| crystal | space group | system | method | result | experimental value |
|---|---|---|---|---|---|
| Mg5In2 | Ibam | - | DFT (r2SCAN) | permittivity at 633 nm (ε1) -29; permittivity at 633 nm (ε2) 32 | - |
| LuBr3 | C2/m | - | r2SCAN+rVV10 shifted to the HSE06 gap | refractive index at 589 nm (perpendicular to the ab plane) 1.91; refractive index at 589 nm (along a) 1.94; refractive index at 589 nm (along b) 1.94 | - |
| intermetallic Nb$_6$WSn | #200 | - | DFT (r2SCAN) | formation energy -0.13 eV per atom | - |
| silver bismuth tungsten oxide AgBiW$_2$O$_8$ | #82 | - | DFT (r2SCAN) | volume 13.5 Å³ per atom | - |
| Na2Co(AsO4)(CO3) | P21/m | - | r2SCAN+U | quadrupole coupling size (Co) 17.8 MHz; highest NQR line (Co) 3.80 MHz; field gradient Vzz (C) 2.80 ×10²¹ V/m²; field gradient's asymmetry (C) 0.45; field gradient Vzz (As) -1.63 ×10²¹ V/m²; field gradient's asymmetry (As) 0.89 | - |
| half-Heusler ZrNiBi | - | - | DFT (r2SCAN) | electrons per atom (filled shells, Bi 6p) 3.7; band centre from the Fermi level (filled shells, Bi 6p) -4.51 eV | - |
| C$_{20}$H$_{17}$NO$_2$ | #1 | - | r2SCAN+rVV10 shifted to the HSE06 gap | refractive index at 589 nm (at 12° from a) 1.56; refractive index at 589 nm (at 28° from b) 2.10; refractive index at 589 nm (at 41° from c) 2.27 | - |
| Ge1 Pb1 Sn2 Te4 | #10 | - | r2SCAN+rVV10 | theoretical least direct gap 0.13 eV; theoretical band gap with spin-orbit coupling 0.07 eV | - |
| aluminum oxide Al$_2$O$_3$ | #6 | - | hybrid DFT (HSE06) | theoretical least direct gap 6.33 eV; theoretical band gap with spin-orbit coupling 6.27 eV | Al2O3 (α (corundum), R-3c): band gap = 9.0 eV (approximate value); Al2O3 (α (sapphire), R-3c): band gap = 8.8 eV |
| Hf2PdAl8 | P4/mmm | - | DFT (r2SCAN) | plasma frequency 4.60 eV; rms Fermi velocity 6.24 ×10⁵ m/s; resistivity times mean free path 15.3 ×10⁻¹⁶ Ω m²; lowest plasma frequency 3.19 eV; highest plasma frequency 5.16 eV; resistivity times mean free path along best axis 12.8 ×10⁻¹⁶ Ω m² | - |
| C$_{19}$H$_{13}$N$_5$O$_2$ | #9 | - | r2SCAN+rVV10 | volume 10.2 Å³ per atom | - |
| Ba1 O1 Se1 Zn1 | #186 | - | r2SCAN shifted to the HSE06 gap | onset of direct absorption at 1 per μm 3.09 eV; theoretical onset above band gap 0.01 eV; onset of direct absorption at 10 per μm 3.48 eV; direct absorption at 589 nm 0.00 per μm; efficiency of an ideal solar cell 0.5 μm thick by direct absorption 3.6 % | - |
| Ag1 O8 Te2 Y1 | #82 | - | r2SCAN+SOC | valence spin splitting 69 meV; conduction spin splitting 0.00 meV | - |
| SrAg2Ga | Pnma | - | DFT (r2SCAN) | width of hyperbolic range 0.00 eV; mean interband ε2 from 800 to 2500 nm 38 | - |
| Fe1 Rb1 S1 Se1 | #12 | - | r2SCAN+rVV10 | mean electron effective mass 7.60 electron masses | - |
| Ge1 Hg2 Po4 | #82 | - | r2SCAN+rVV10 | absorption of a small sphere in water (400 to 700 nm) 13 μm²/μm³; absorption of a small sphere in water (700 to 1350 nm) 3.2 μm²/μm³ | - |
| intermetallic TaRh$_3$Al$_2$ | #123 | - | DFT (r2SCAN) | permittivity at 633 nm (ε1) 1.4; permittivity at 633 nm (ε2) 21 | - |
| lanthanum niobium antimonide La$_3$NbSb$_5$ | #193 | Sb-121 Moessbauer spectrometry | r2SCAN+rVV10 | mean isomer shift against InSb 0.35 mm/s | - |
| intermetallic LaZn$_3$ | #63 | - | DFT (r2SCAN) | volume 20.1 Å³ per atom | - |
| intermetallic SrCa$_2$LaPd | #123 | - | DFT (r2SCAN) | width of hyperbolic range 0.00 eV; mean interband ε2 from 800 to 2500 nm 29 | - |
| strontium tantalum vanadium oxide Sr$_4$Ta$_3$VO$_{12}$ | #229 | - | hybrid DFT (HSE06) | theoretical band gap 0.00 eV | - |
| strontium tin bismuth phosphide Sr$_2$SnBiP | #11 | - | r2SCAN+rVV10 | electron density of states mass 0.23 m_e; effective density of conduction states at 300 K 2.7e+18 per cm³; distance to the next conduction band 0.81 eV; hole mass 1.2 m_e; hole density of states mass 1.8 m_e; effective density of valence states at 300 K 5.9e+19 per cm³ | - |
| C$_8$H$_{18}$Cl$_6$N$_{10}$P$_6$ | #2 | - | r2SCAN+rVV10 | formation energy -0.36 eV per atom | - |
| intermetallic La$_8$RhCu$_2$ | #12 | - | DFT (r2SCAN) | shear modulus 11.5 GPa; Young's modulus 31.5 GPa; Poisson ratio 0.37; density 6.85 g/cm³; hydrostatic bulk modulus 41.0 GPa; universal anisotropy index 1.6 | - |